Computed values

- fragmentation of surface-bound AlH(CH$_3$)$_2$ into AlH(CH$_3$) and CH$_3$ adsorbates on Al-terminated Al$_3$Ti(110) after preadsorption of 6.4 × 10¹⁴ I atoms/cm², simulation cell of 1.4 nm² in the surface plane: harmonic transition-state theory on r2SCAN+rVV10//rev-vdW-DF2 (remark: the same calculation in rev-vdW-DF2 missed its lab check on clean surfaces' barriers; the layer has a lower arrangement that the search missed; the surface itself rearranges; counts from the reactant's rearranged layer; any barrier to entering the layer is left out) base-10 logarithm of the reaction probability per incident gas molecule at 300 °C, if not blocked by the layer -2.1
- the reaction TiBr4* → TiBr3* + Br* on Al-terminated γ-TiAl(110) precovered with 3.7 CH3CH(CH2)CH3 per nm², 1.37 nm² cell: harmonic transition-state theory on RPBE//rev-vdW-DF2 (remark: the surface itself rearranges; the layer rearranges into a higher form than its reference, and a lower one may exist; may include a further rebuilding of the surface; getting through the layer probably has a higher barrier; no saddle, as the path falls straight to the products; may be too fast, as any rise to the separated fragments isn't counted) base-10 logarithm of the reaction probability per incident gas molecule at 300 °C, if not blocked by the layer -24.5
- GaInO$_4$Zn, recoil event initiated on the oxygen sublattice, layered, Ga/Zn-ordered structure, axes b < a < c, bonded to 3 In and 1 Zn, 182-atom cell at 0 K, kicked along [-0.74 1 -0.52], 51° from pointing at a bonded neighbour, on a line that passes 0.7 Å from the Ga atom 3.8 Å ahead, one trajectory after a recoil of 17.2 eV: r2SCAN molecular dynamics (remark: may be off, as a trajectory didn't conserve energy well; may depend on the k-points and the cell's size) ΔE$_{pot}$ at 28.66 fs (relative to the pristine crystal) 10.71 eV, ΔE$_{pot}$ at 42.84 fs (relative to the pristine crystal) 11.79 eV, ΔE$_{pot}$ at 62.71 fs (relative to the pristine crystal) 11.25 eV, ΔE$_{pot}$ at 93.98 fs (relative to the pristine crystal) 11.79 eV, ΔE$_{pot}$ at 140.2 fs (relative to the pristine crystal) 11.25 eV, ΔE$_{pot}$ at 210.94 fs (relative to the pristine crystal) 10.35 eV
- amorphous Ga-Zn-O with Ga:Zn = 2:1, O atom (bonded to 2 Ga and 1 Zn at 1.84 to 2.05 Å), quenched, defect-free, sample ID 3: LAK on r2SCAN geometries (remark: such values missed their lab check; a learned potential made the glass) ¹⁷O C_Q 5.97 MHz
- tetragonal Si$_2$W [I4/mmm], solute K atoms, element-rich limits at μ$_i$ = μ$_i$(pure element) or where a vacancy formation energy reaches zero, other compounds neglected: PBEsol on r2SCAN geometries (remark: the same calculation in r2SCAN missed its lab check; may not be converged with the cell's size; this route is in doubt) equilibrium activation energy for diffusion by the Si vacancy mechanism, relative to its most stable site (W-rich limit) 1.95 eV, Q (V_Si mechanism, equilibrium, Si-rich, from the most stable site) 3.20 eV
- rutile O$_2$Ti, Tc incorporated on the Ti sublattice, charge -2, spin 3/2, about Cs symmetry, nucleus: Ti with 6 O at 1.87 to 2.02 Å, 3.56 Å from the atom with the most spin: r2SCAN on HSE06 geometries (remark: not checked against measurements; this charge is never the stable one) ⁴⁷Ti quadrupolar coupling constant 24.9 MHz
- β-Ga$_2$O$_3$ [C2/m], Mg incorporated on the Ga sublattice neighboring Mg incorporated on the Ga sublattice, charge 0, spin 1, on the Ga site with 4 O at a mean 1.84 Å and the Ga site with 6 O at a mean 2.00 Å, about C1 symmetry, nucleus: Ga with 4 O at 1.82 to 1.88 Å, 1.88 Å from the atom with the most spin: HSE (remark: the isotropic part lacks core polarization) principal value of A(⁶⁹Ga) closest to zero -37.3 MHz, intermediate-magnitude principal value of the ⁶⁹Ga hyperfine tensor -38.3 MHz, largest-magnitude principal value of the ⁶⁹Ga hyperfine tensor -39.5 MHz
- Rh solute atom at the [001] symmetric tilt Σ5 (310) grain boundary in face-centred cubic Cu, Cu substitutional site, 2.7 Å off the boundary plane, 1 solute/0.81 nm²: r²SCAN (remark: this method missed its lab check) impurity segregation energy with respect to the substitutional position in bulk Cu (negative = attractive) 0.10 eV
- Ge(SiH$_3$)$_3$-SiH$_3$ + NH$_4$⁺/F⁻ (aqueous Ge–Si cleavage, SiGe cluster model), 3 additional explicit water molecules, 1 M preassociated etchant, direct pathway without an adduct, not the lowest pathway found: ωB97M-V/C-PCM//B3LYP-D4 (remark: this method missed its lab check; ωB97M-V's barriers for Ge and SiGe are far above those from measured etch rates) free energy of activation ΔG$_{act}$ (25 °C, max. rise from reactants or any prior minimum) 201.1 kJ mol⁻¹
- ferroelectric orthorhombic HfO$_2$, Y incorporated on the Hf sublattice neighboring Ta incorporated on the Hf sublattice, charge +1, spin 1/2, about C1 symmetry, nucleus: Y with 8 O at 2.18 to 3.04 Å, part of the defect, 2.37 Å from the atom with the most spin: HSE (remark: the electron may be partly the host's own; the isotropic part lacks core polarization) yttrium-89 principal hyperfine coupling closest to zero 0.59 MHz, intermediate-magnitude principal component of A(⁸⁹Y) 2.06 MHz, largest-magnitude principal component of A(⁸⁹Y) 2.18 MHz
- amorphous In-Ga-O with In:Ga = 1:2, Ga atom (bonded to 4 O; to 5 O without the defect; 2.92 Å from the defect) at an O vacancy (charge 0; the missing O was bonded to 3 Ga; nearest metals Ga at 1.5 Å, In at 2.2 Å, Ga at 2.8 Å, Ga at 2.9 Å and Ga at 3.4 Å): r²SCAN (remark: such values missed their lab check; a learned potential made the glass) ⁷¹Ga quadrupolar coupling constant C_Q -26.1 MHz, electric field gradient asymmetry parameter 0.89
- Si$_3$N$_4$/Si(001) stack, Si atom (bonded to 1 H at 1.48 Å, 1 N at 1.80 Å and 2 Si at 2.41 to 2.47 Å; bonded to the added H; 0.5 Å into the Si from the interface) at interstitial H (charge -1; 1.0 Å into the Si from the interface) in a stack: HSE06 ΔSCF (remark: atoms' shifts narrowly missed their lab check; one small model of the interface; the frozen core made Si's shifts 12% too large in test molecules) Si 2p CLS vs. the average BE inside defect-free Si 0.12 eV
- HCOOH* → COOH* + H* on Ru(10$\bar{1}$5) precovered with 5.9 C$_2$H$_5$/nm², simulation cell of 1.35 nm² in the surface plane: harmonic transition-state theory on r2SCAN+rVV10//rev-vdW-DF2 (remark: the same calculation in rev-vdW-DF2 missed its lab check on clean surfaces' barriers; the layer rearranges into a lower form than its reference; the layer rearranges into a higher form than its reference, and a lower one may exist; the layer has a lower arrangement that the search missed; the search may have missed a lower arrangement of the layer) log10 of the backward rate constant in site⁻¹ s⁻¹ at 300 °C and unit coverages 0.3
- O vacancy near the SiO$_2$/Si$_{0.75}$Ge$_{0.25}$(001) interface, Si$_{0.75}$Ge$_{0.25}$ coherently strained to Si, 2.0 Å into the amorphous SiO2 from interface 1, total charge 0, reaction: Si-Si + NH3 → Si-NH2 + H-Si: r2SCAN+rVV10 (remark: one path at one site in one model; an end point may not be fully relaxed; may include a change elsewhere in the stack; more than one step, with one saddle converged; the path dips below its end; not checked against measurements) reverse reaction barrier 1.03 eV
- outward diffusion of F at the Mo(100) surface, the most weakly bound atom of an adsorbed layer of 10.1 F atoms/nm² (8 per cell), with the others left on the surface, from its most stable site up to 2.15 Å deep to that on the surface: RPBE on rescaled rev-vdW-DF2 geometries (remark: not checked against measurements; a lower route may have been missed; the saddle leads to a state with another adatom moved) overall activation barrier E$_a$ (not ZPE-corrected) 0.00 eV
- fluorite CaF$_2$, F vacancy neighboring Y incorporated on the Ca sublattice, ground-state structure at each charge state q: HSE (remark: the supercell may bias an open shell's anisotropy; not checked against measurements) linear strain dependence of the formation energy under in-plane biaxial tension on (001), defect charge +1, Fermi level pinned at the valence band edge -1 meV/%, strain coefficient of the formation energy for uniaxial stress along [110], tension positive, charge state q = +1, E$_F$ = VBM 0 meV/%
- orthorhombic SiTi [Pnma], solute Sb atoms, element-rich limits at μ$_i$ = μ$_i$(pure element) or where a vacancy formation energy reaches zero, other compounds neglected: RPBE on r2SCAN geometries (remark: not checked against measurements) activation energy for interstitial diffusion at equilibrium under Ti-rich conditions, referenced to the most stable site 7.14 eV, activation energy for interstitial diffusion at equilibrium under Si-rich conditions, referenced to the most stable site 5.66 eV
- tetragonal N$_3$Nb$_4$ [I4/mmm], solute In atoms, element-rich limits at μ$_i$ = μ$_i$(pure element) or where a vacancy formation energy reaches zero, other compounds neglected: RPBE on r2SCAN geometries (remark: the same calculation in r2SCAN missed its lab check; this route is in doubt) Q (V_Nb mechanism, equilibrium, Nb-rich, from the most stable site) 4.44 eV, equilibrium activation energy for diffusion by the Nb vacancy mechanism, relative to its most stable site (N-rich limit) 3.07 eV
- clean Pt(111), surface Pt atom (bonded to 9 Pt, and to Cl of the adsorbate; level with the adsorbate-free surface's top heavy atom; one of 3 alike) beside the adsorbed product of the step TiCl4 → TiCl3* + Cl*, surface concentration Γ = 0.94 nm⁻²: r2SCAN ΔSCF on r2SCAN+rVV10 geometries (remark: its lab check passed, but had no case like this; the program warned about the relaxation's electronic state; the product may have lower forms) binding energy of the Pt 4f7/2 photoemission line (zero at the Fermi level, calibrated using one measured line) 70.94 eV, E$_B$(Pt 4f7/2) − E$_B$(substrate Pt 4f7/2) -0.12 eV, initial-state contribution to the substrate-referenced platinum 4f7/2 binding-energy shift -0.22 eV, final-state component of the Pt 4f7/2 CLS (referenced to the substrate line) 0.10 eV
- amorphous In-Zn-O with In:Zn = 1:2, O atom (bonded to 2 In and 2 Zn; 2.85 Å from the defect) at interstitial H (charge +1; as a hydroxyl; nearest metals Zn at 2.4 Å, Zn at 2.5 Å, In at 2.7 Å, In at 2.7 Å and Zn at 3.0 Å): LAK on r2SCAN geometries (remark: such values missed their lab check; a learned potential made the glass) ¹⁷O C_Q 2.46 MHz
- the transition state for diffusion of F into the Ru/Si-terminated CsCl-type RuSi(110) surface, the most weakly bound atom of an adsorbed layer of 9.6 F atoms/nm² (7 per cell), with the others left on the surface, between its most stable site on the surface and that up to 2.15 Å deep: rev-vdW-DF2 (remark: the saddle leads to a state with a displaced host atom) F height above the topmost atoms of the clean surface -1.55 Å, shortest d(F–Si) 1.67 Å, minimum separation between this F and the remaining F adatoms 3.17 Å, AIM atomic charge q_F -0.90 e
- Ge- and Ce-codoped o-ZrO$_2$ (Pca2₁), Ge at 6.25% and Ce at 6.25% of the cation sublattice, fully relaxed, one Zr$_{28}$Ge$_2$Ce$_2$O$_{64}$ special quasirandom structure (SQS), single-domain, x_1 along the long axis and x_3 along P, with P referenced to fluorite: r2SCAN+rVV10 (remark: not checked against measurements) piezoelectric constant e$_{33}$ -2.79 C/m2, piezoelectric constant e$_{31}$ -1.63 C/m2, piezoelectric constant e$_{32}$ -2.91 C/m2, piezoelectric constant e$_{15}$ -0.46 C/m2, piezoelectric constant e$_{24}$ 1.41 C/m2
- ZrO$_2$ in the tetragonal P42/nmc structure with La replacing 6.25% of the cations, charge-balanced by vacancies on 1.56% of the O sites, on a (001) polar-phase template at -2% epitaxial strain, in its own energetically favored orientation, one Zr$_{30}$La$_2$O$_{63}$ quasirandom configuration: r²SCAN (remark: the same calculation in r2SCAN+rVV10 missed its lab check; the tetragonal cell has distorted in this method) energy relative to the polar o-phase (Pca2_1) film -2.7 meV per formula unit
- OH-terminated α-Al$_2$O$_3$(0001) with 15.3 bridging OH nm⁻², band of the bend of OH bonded to two Al and Ru (the 3rd highest in wavenumber of 3 such; 2 modes per cell) at the reacting site after the step O-H* + Ru(EtCp)2 → O-Ru(EtCp)* + EtCpH, lateral cell size 1.4 nm²: r2SCAN+rVV10 (remark: such values missed their lab check in r2SCAN+rVV10; the product may have lower forms) harmonic freq. (intensity-weighted avg.) 891 1/cm